We ran PBEsol+SOC on orthorhombic VRuCoNi (No. 47) and found that its magnetization M is 0.21 μB/atom.